Calculated properties

Calculations on the (100) ordered Cd$_{0.2}$Hg$_{0.8}$S$_{0.4}$Se$_{0.6}$ surface (#44) (8.5 Å film) with SOGGA yield an EA of 4.70 eV.

Calculations on the (010) surface of Rh2O3 (Pbcn) (7.7 Å film) with hybrid DFT (HSE06) yield an EA of 5.29 eV.

With TASK, we obtain for a two-dimensional crystal of Ba1 Bi2 O4 (#12) (2 layers) an EA of 0.62 eV.

Calculations on the (101) Ge1 Mg2 Se4 surface (#121) (15.7 Å film) with DFT (r2SCAN) yield an EA of 4.26 eV.